DFT results

Calculations on Lu1 Te4 Tl2 Y1 (#121) with HSEsol yield a net moment of 0.00 μB/atom.